DFT results

Within rev-vdW-DF2, the band of the rock of CH3 bonded to C (mixed with the C-C stretch of CH2 bonded to C and Si; wag of CH2 bonded to C and Si; one mode per cell) at the reacting site after the step O-H* + Si(nPr)Cl3 → O-Si(nPr)Cl2* + HCl on OH-terminated α-cristobalite SiO2(101) with 4.9 single Si-OH groups per nm² (lateral cell size 1.6 nm²) (remark: such values missed their lab check in r2SCAN+rVV10; the product may have lower forms) is found to have a harmonic vibrational frequency of 1051 1/cm.
Within harmonic transition-state theory on rev-vdW-DF2, the step in which adsorbed Ir(CH2CHCH2)(CO)3 and adsorbed O react to give adsorbed Ir(CH2CHCH)(CO)3 and adsorbed OH on Ir(100) (remark: this method missed its lab check on barriers) is found to have a log10 of the forward rate constant in s⁻¹ at 200 °C, per site at unit coverages of 0.8, a log10 of the forward rate constant in s⁻¹ at 300 °C, per site at unit coverages of 3.0, a log10 of the forward rate constant in s⁻¹ at 400 °C, per site at unit coverages of 4.5 and a log10 of the reverse reaction rate per site in s⁻¹ at unit coverages and 300 °C of -1.9.
Within r2SCAN ΔSCF on r2SCAN+rVV10 geometries, a B atom (bonded to 3 Cl, and to F of the surface) of intact adsorbed BCl3 on AlN(0001), with three F for every four top Al atoms (coverage 1.00 per nm²) (remark: not checked against measurements; the slab has an unscreened polarization field; a bond of the surface opens) is found to have a ΔEB(B 1s) relative to B bound to 3 Cl in BCl3(g) of 0.48 eV, a B 1s BE shift, initial-state part (reference: B bonded to 3 Cl in gas-phase BCl3) of 1.71 eV and a final-state contribution to the B 1s core-level shift relative to B bonded to 3 Cl in gas-phase BCl3 of -1.23 eV.
monoclinic (P21/c) ZrO2 with Y on 6.25% of the cation sites and H on 3.12% of the anion sites (stress-free, one quasi-random Zr30Y2O62H2 cell) was studied in r2SCAN+rVV10, where its effective coordination number of H equals 2.9 and its average length of bonds to H equals 2.139 Å.
a free-standing (100)-cut slab of CaF₂-type CeO2 (Fm-3m) containing 6 cation planes (pristine surfaces, ε_biaxial = -2%) was studied in r2SCAN+rVV10 (remark: not checked against measurements; the k-mesh can miss a band edge), where its depth of the bulk conduction band minimum below the mean vacuum level of the two faces equals 5.41 eV.
Within r2SCAN + Kubo-Greenwood on PBEsol geometries, randomly placed interstitial O atoms in TiAl (space group P4/mmm) (5.9 per 100 lattice sites, atoms at rest, averaged over directions) (remark: not checked against measurements) is found to have a residual resistivity ρ0 of 65.7 μΩ cm and a residual electrical resistivity normalized by defect concentration of 11 μΩ cm per % of sites.
Within hybrid DFT (HSE06), a Si dangling bond (backed by two Si and one O) with added O near the interface of HfO2/SiO2 on Si(001) (at a depth of 0.5 Å in Si, measured from interface 4 between its lower (001) face and SiO2) (remark: one site in one model; the site was built around H, so may be tight; a lower structure may be missing; the passivant also bonds to other atoms; includes a wider rearrangement of the stack; not checked against measurements) is found to have a binding energy with respect to atomic O (positive = exothermic binding), q = -1 → -1 of 6.78 eV, a binding energy relative to an isolated O atom with the Fermi level at the Si valence band maximum (positive = bound) of 5.44 eV, an E_bind (isolated O atom reference, EF = EV + Eg/2 of Si, > 0 if bound) of 6.25 eV and an energy required to remove O as a free atom with EF at the bottom of the Si conduction band of 6.78 eV.
The band of the symmetric N-H stretch of NH2 bonded to Hf (one mode per cell) at the reacting site before the step N-HfCl2(NH2)* + NH3 → N-HfCl(NH2)2* + HCl (earlier: HfCl4 binds at N-H and loses Cl as HCl, then NH3 replaces the grafted group's Cl with NH2, releasing HCl) on NH2/NH-terminated β-Si3N4(0001) (6.0 NH2 nm⁻², 6.0 NH nm⁻²) (lateral cell size 1.5 nm²) was studied in DFT-PBEsol, where its average length of the stretching bonds equals 1.027 Å.